Computed values

formula & space group & functional & result \\
\hline
SrRh2B2 & I4/mmm, no. 139 & r²SCAN & interband part of Im ε(ω) at a photon energy of 0.5 eV 39; interband part of Im ε(ω) at a photon energy of 0.75 eV 23; interband part of Im ε(ω) at a photon energy of 1 eV 17; interband part of Im ε(ω) at a photon energy of 1.25 eV 14; interband part of Im ε(ω) at a photon energy of 1.5 eV 10; interband part of Im ε(ω) at a photon energy of 2 eV 12 \\
TiCuGa & P63/mmc, no. 194 & r²SCAN & Bader partial charge averaged over Ti sites 1.28 e; Bader partial charge averaged over Cu sites -0.72 e; Bader partial charge averaged over Ga sites -0.56 e \\
Ca2ZrSnO6 & R3, no. 146 & r²SCAN & E_hull 21 meV per atom; atomisation energy per atom 6.05 eV per atom; density 4.95 g/cm3; DFT+SOC formation energy -3.031 eV per atom \\
Hf2Cu4ZnAl & P-3m1, no. 164 & r²SCAN & Bader partial charge averaged over Hf sites 1.61 e; Bader partial charge averaged over Cu sites -1.10 e; Bader partial charge averaged over Zn sites -0.06 e; Bader partial charge averaged over Al sites 1.25 e \\
LaMnGa4 & Cmcm & r²SCAN & net magnetization 0.00 μB per atom \\
CaGaTeO6 & P-31c, no. 163 & r²SCAN & magnitude of the Ga quadrupole coupling constant 9.53 MHz; highest Ga NQR frequency 4.77 MHz; electric field gradient (EFG) Vzz at tellurium nuclei 3.00 ×10²¹ V/m²; EFG asymmetry (Te) 0.00; electric field gradient (EFG) Vzz at oxygen nuclei 7.87 ×10²¹ V/m²; EFG asymmetry (O) 0.58 \\
Rb3Dy2TmS6 & C2/m, no. 12 & r²SCAN+rVV10 & VB1–VB2 splitting 0.00 eV \\
Sr5Al & P4/mmm & r²SCAN & V/N 47.1 Å³ per atom \\
Ta6FeRu5 & Immm, no. 71 & r²SCAN & plasma energy ħω_p 3.29 eV; vF,rms 2.96 ×10⁵ m/s; λ × ρ0 15.0 ×10⁻¹⁶ Ω m²; minimum plasma energy ħω_p 2.48 eV; largest intraband plasma frequency 3.70 eV; electrical resistivity times electron mean free path (ρ·λ) for transport along the best axis 11.8 ×10⁻¹⁶ Ω m² \\
K4CeU3S8 & R-3m, no. 166 & r²SCAN+rVV10 & μ_Ce 1.06 μB; μ_U 2.56 μB \\
Sc4Pd2Cu & R-3m, no. 166 & r²SCAN & bulk elastic modulus 92 GPa \\
Rb3La3PuSe8 & R-3m, no. 166 & r²SCAN+rVV10 & V/N 35.2 Å³ per atom \\
SrLa5N6 & C2/m, no. 12 & r²SCAN & width of the hyperbolic region 0.05 eV; average interband dielectric loss factor ε″ over the 800–2500 nm band 2.2 \\
Cs3Na3PbBr8 & R-3m, no. 166 & r²SCAN+rVV10 & electron band mass 0.79 m₀ \\
TlVCl3 & P63/mmc & r²SCAN+U+rVV10 & mean-field estimate of the ordering temperature 546 K; Weiss temperature -580 K \\
UPCl10 & P-1 & r²SCAN+rVV10 & avg. Bader vol. (U) 17.2 Å^3; avg. Bader vol. (P) 5.8 Å^3; avg. Bader vol. (Cl) 30.8 Å^3 \\